Calculated properties

- gas-phase oxidative addition Rh(C2H4)Cp + NH3 → RhH(C2H4)(NH2)Cp: ωB97X-D3(BJ) Hirshfeld charge on the Rh in the product 0.39 e
- oxidative addition reaction Rh(acac)(g) + SiH2Cl2(g) → Rh(SiH2Cl)(acac)Cl(g), acac: acetylacetonate: ωB97X-D3(BJ) Hirshfeld charge on the Rh in the product 0.31 e
- gas-phase SiH2Cl2 activation by RhCl(PF3)2 through oxidative addition to yield Rh(SiH2Cl)Cl2(PF3)2: ωB97X-D3(BJ) (remark: a species has a lower, rearranged form) Hirshfeld charge on the Rh in the product 0.15 e
- the gas-phase insertion RhCl(CO)2 + SiCl2 → Rh(SiCl3)(CO)2: ωB97X-D3(BJ) Hirshfeld charge on the Rh in the product 0.06 e, Hirshfeld charge on the Si in the product 0.20 e